Calculated properties

## cubic CdS(111)A/cubic Mg₂Sn(111) stack
r2SCAN+rVV10 results
work of separation: 1.03 J/m²
shortest distance across: 2.52 Å
interface dipole: 0.503 eV

## cubic PtSn₂(110)/monoclinic Cu₂SiS₃(010) stack
r2SCAN+rVV10 results
remark: this method failed a lab check: work of separation
work of separation: 0.644 J/m²